First-principles data

1. ZrSSe (S-Zr-Se from the bottom) on ZrS2 bilayer with the ZrS2 layer on AbC and the ZrSSe layer on CbA sites, anion positions in capital letters, lowest plane first, strained to remove the lattice mismatch: rev-vdW-DF2 (remark: not checked against measurements; sensitive to the choice of valence shells) energy relative to AbC AcB stacking 59.07 meV per unit cell, interlayer spacing between the facing atomic planes 3.444 Å
2. antiparallel bilayer of CdI2-type ZnBr2 on SnSe2 midway between AbC AcB and AbC BaC stacking, anion positions in capital letters, lowest plane first, strained to remove the lattice mismatch: optB86b-vdW (remark: not checked against measurements; sensitive to the choice of valence shells) energy relative to AbC AcB stacking 14.96 meV per unit cell, interlayer spacing between the facing atomic planes 3.300 Å